r²SCAN gives GdBi2O4Cl in P4/mmm a largest atomic spin magnetic moment of 6.746 Bohr magnetons.
HSE gives the (001) surface of iron niobium oxide (FeNb₂O₆) in C2/m (11.9 Å thick) a largest atomic spin magnetic moment of 3.531 Bohr magnetons.
GGA-PBEsol predicts that a (101̄0) thin film of scandium cobalt germanide (ScCoGe) (thickness t ≈ 11 Å (ordered-cell indices), Hf substitution at the outermost Sc sites) (remark: doubtful) has a largest atomic spin magnetic moment of 0.392 Bohr magnetons.
AM05+U predicts that a tantalum dopant on a copper site (TaCu) in β-CuCNS in P6₃mc (1 out of 8) (remark: doubtful: differences from other cells or methods may come from unequal k-meshes, smearings or other settings) has a largest atomic spin magnetic moment of 0.767 Bohr magnetons.
optPBE-vdW gives PuOBr(100) surface in P4/nmm (8.1 Å thick) a largest atomic spin magnetic moment of 5.017 Bohr magnetons.
TASK gives a silver dopant on an indium site (AgIn) in indium niobium oxide (InNbO₄) in P2/c (x_Ag = 25%) a largest atomic spin magnetic moment of 0.784 Bohr magnetons.
HSE predicts that a neutral nitrogen vacancy (VN) (site 1 of 5) in indium gallium nitride (In₄GaN₅) in R3m (supercell of 30 atoms) (remark: doubtful) has a largest atomic spin magnetic moment of 0.052 Bohr magnetons.
PBEsol+SOC gives ZrVAt₆ in P3̄1m (remark: doubtful: the moment doesn't fit the electron count, so bands are partly filled on this k-mesh) a largest atomic spin magnetic moment of 2.366 Bohr magnetons and a largest magnitude of the atomic orbital moment μL of 0.150 Bohr magnetons.
HSE gives Li₃SbNi₂O₆(010) surface in C2/m (13.4 Å thick) a largest atomic spin magnetic moment of 1.729 Bohr magnetons.
PBEsol+SOC predicts that the (112̄0) surface of strontium rhodium fluoride (SrRhF₆) in R3̄m (3.6 Å thick) has a largest atomic spin magnetic moment of 0.550 Bohr magnetons and a largest magnitude of the atomic orbital moment μL of 0.326 Bohr magnetons.
GGA-PBEsol gives PrAsO₄(001) surface in I4₁/a (5.7 Å thick) a largest atomic spin magnetic moment of 1.893 Bohr magnetons.
HSE predicts that a (001) film of YS (about 11 Å thick, with Mn for the outermost Y) has a largest atomic spin magnetic moment of 4.426 Bohr magnetons.
r²SCAN gives a neutral O vacancy (site 1 of 5) in Ca2CrPO7 in Cm (33-atom cell) (remark: doubtful: differences from other cells or methods may come from unequal k-meshes, smearings or other settings) a largest atomic spin magnetic moment of 1.846 Bohr magnetons.
HSE predicts that the (112̄0) surface of cesium nickel bromide (CsNiBr₃) in P6₃/mmc (7.4 Å thick) has a largest atomic spin magnetic moment of 1.650 Bohr magnetons.
DFT-LDA gives rubidium manganese iodide (Rb₂MnI₆) in Fm3̄m (remark: doubtful: the moment doesn't fit the electron count, so bands are partly filled on this k-mesh) a largest atomic spin magnetic moment of 3.383 Bohr magnetons.
r2SCAN+rVV10 gives sodium chromium fluoride (Na₂CrF₄) in P2₁/c a largest atomic spin magnetic moment of 3.264 Bohr magnetons.
mBEEF gives Mn₂CoAl intermetallic in F4̄3m (remark: doubtful: the run may have ended in a false, metastable or unconverged electronic or spin state) a largest atomic spin magnetic moment of 3.625 Bohr magnetons.
PBE0 predicts that the neutral beryllium self-interstitial (Beᵢ) in beryllium vanadium oxide (BeV₂O₆) in C2 (supercell of 36 atoms) (remark: doubtful: differences from other cells or methods may come from unequal k-meshes, smearings or other settings) has a largest atomic spin magnetic moment of 0.773 Bohr magnetons.
r2SCAN+rVV10 gives Mg substituting for Li in layered LiRhO2 in R-3m (1 in 13) a largest atomic spin magnetic moment of 0.090 Bohr magnetons.
HLE16 gives barium ruthenium oxide (BaRuO₄) in P2₁/c a largest atomic spin magnetic moment of 1.048 Bohr magnetons.
LAK gives HfCrRuAl in F-43m a largest atomic spin magnetic moment of 3.338 Bohr magnetons.
r²SCAN gives the (001) surface of americium iodide (AmI₂) in P2₁/c (7.6 Å thick) a largest atomic spin magnetic moment of 6.875 Bohr magnetons.
HSE predicts that rubidium sodium manganese oxide (Rb₂NaMnO₄) in P2₁/m has a largest atomic spin magnetic moment of 1.633 Bohr magnetons.
BLYP gives cesium manganese bromide (Cs₂MnBr₆) in Fm3̄m a largest atomic spin magnetic moment of 3.060 Bohr magnetons.